DFT results

crystal & case & method & remark & result \\
\hline
amorphous MgSiO3 & reaction Si-O + H2 → Si-H + H-O of one molecule with one Si-O bond, at one 1.73 Å bond picked as typical, with the attacked Si bonded to 4 O, and the leaving O to 2 Si and 1 Mg at angles of 94° and 158° to the bond, in the product & r²SCAN+rVV10 & a learned potential made the glass; other bonds change too & leaving-group distance d(Si–O_lg) at the attacked Si 3.68 angstrom; distance of the molecule's attacking hydrogen atom from the attacked silicon atom 1.51 angstrom; distance between the attacking H of the molecule and the transferred H 3.39 angstrom; separation between the departing oxygen and the hydrogen being transferred 0.99 angstrom \\
amorphous SiOCN with 11% H (modelled as Si40O40N18C10H14) & reaction Si-O + H2S → Si-SH + H-O of one molecule with one Si-O bond, at one 1.63 Å bond picked for a low transition state, with the attacked Si bonded to 4 O, and the leaving O to 2 Si at an angle of 144° to the bond, with the molecule beside it, before it reacts & r²SCAN+rVV10 & the glass is a bond-switching model & leaving-group distance d(Si–O_lg) at the attacked Si 1.63 angstrom; interatomic distance from the attacked Si center to the S of the reacting molecule 3.92 angstrom; d(S_molecule–H_transferred) 1.34 angstrom; separation between the departing oxygen and the hydrogen being transferred 5.48 angstrom \\